RPBE + Boltzmann transport run on MnP-type nickel monosilicide (remark: the same calculation in r2SCAN missed its lab check) finished: phonon-limited resistivity at 673 K (along a) = 23.6 μΩ cm, phonon-limited resistivity at 673 K (along b) = 26.2 μΩ cm, phonon-limited resistivity at 673 K (along c) = 26.4 μΩ cm, phonon-limited resistivity at 673 K (averaged over directions) = 25.3 μΩ cm
r2SCAN + Boltzmann transport run on CrB-type ZrAl (space group Cmcm) (remark: this method missed its lab check) finished: phonon-limited resistivity at 673 K (along a) = 40.9 μΩ cm, phonon-limited resistivity at 673 K (along b) = 109 μΩ cm, phonon-limited resistivity at 673 K (along c) = 94.8 μΩ cm, phonon-limited resistivity at 673 K (averaged over directions) = 67.9 μΩ cm
RPBE + Boltzmann transport run on SrAu5 (space group P6/mmm) (remark: the same calculation in r2SCAN missed its lab check) finished: phonon-limited resistivity at 673 K (along a) = 54.1 μΩ cm, phonon-limited resistivity at 673 K (along c) = 21.1 μΩ cm, phonon-limited resistivity at 673 K (averaged over directions) = 35.5 μΩ cm
r2SCAN + Boltzmann transport run on ScRuSi (space group Pnma) (remark: this method missed its lab check; the mean free path is too short for Boltzmann transport to be reliable) finished: phonon-limited resistivity at 673 K (along a) = 312 μΩ cm, phonon-limited resistivity at 673 K (along b) = 97.9 μΩ cm, phonon-limited resistivity at 673 K (along c) = 166 μΩ cm, phonon-limited resistivity at 673 K (averaged over directions) = 154 μΩ cm
r2SCAN + Boltzmann transport run on LaCu2 (space group P6/mmm, no. 191) (remark: this method missed its lab check) finished: phonon-limited resistivity at 673 K (along a) = 39.1 μΩ cm, phonon-limited resistivity at 673 K (along c) = 65.0 μΩ cm, phonon-limited resistivity at 673 K (averaged over directions) = 45.0 μΩ cm
r2SCAN + Boltzmann transport run on Al2NiSc (space group Cmcm, no. 63) (remark: this method missed its lab check) finished: phonon-limited resistivity at 673 K (along a) = 27.3 μΩ cm, phonon-limited resistivity at 673 K (along b) = 49.5 μΩ cm, phonon-limited resistivity at 673 K (along c) = 58.0 μΩ cm, phonon-limited resistivity at 673 K (averaged over directions) = 40.5 μΩ cm
RPBE + Boltzmann transport run on HfRuP (space group P-62m) (remark: the same calculation in r2SCAN missed its lab check; the phonons aren't converged; the lattice has imaginary phonons at 295 K in one or more functionals; the mean free path is too short for Boltzmann transport to be reliable) finished: phonon-limited resistivity at 673 K (along a) = 926 μΩ cm, phonon-limited resistivity at 673 K (along c) = 194 μΩ cm, phonon-limited resistivity at 673 K (averaged over directions) = 411 μΩ cm
RPBE + Boltzmann transport run on LaPd (space group Cmcm, no. 63) (remark: the same calculation in r2SCAN missed its lab check) finished: phonon-limited resistivity at 673 K (along a) = 50.9 μΩ cm, phonon-limited resistivity at 673 K (along b) = 63.0 μΩ cm, phonon-limited resistivity at 673 K (along c) = 36.6 μΩ cm, phonon-limited resistivity at 673 K (averaged over directions) = 47.8 μΩ cm
PBEsol + Boltzmann transport run on θ-tantalum(III) nitride (space group P-6m2, no. 187) (remark: the same calculation in r2SCAN missed its lab check) finished: phonon-limited resistivity at 673 K (along a) = 61.4 μΩ cm, phonon-limited resistivity at 673 K (along c) = 99.8 μΩ cm, phonon-limited resistivity at 673 K (averaged over directions) = 70.4 μΩ cm
PBEsol + Boltzmann transport run on Heusler Pd2ScAl (remark: the same calculation in r2SCAN missed its lab check; the phonons aren't converged; the lattice has imaginary phonons at 295 K in one or more functionals) finished: phonon-limited resistivity at 673 K = 50.0 μΩ cm
RPBE + Boltzmann transport run on Ni2B (dinickel boride) (space group I4/mcm, no. 140) (remark: the same calculation in r2SCAN missed its lab check) finished: phonon-limited resistivity at 673 K (along a) = 28.1 μΩ cm, phonon-limited resistivity at 673 K (along c) = 18.7 μΩ cm, phonon-limited resistivity at 673 K (averaged over directions) = 24.1 μΩ cm
r2SCAN + spin-orbit coupling + Boltzmann transport run on LaPd2Si2 (space group I4/mmm) (remark: the same calculation in r2SCAN missed its lab check) finished: phonon-limited resistivity at 673 K (along a) = 60.6 μΩ cm, phonon-limited resistivity at 673 K (along c) = 26.5 μΩ cm, phonon-limited resistivity at 673 K (averaged over directions) = 42.4 μΩ cm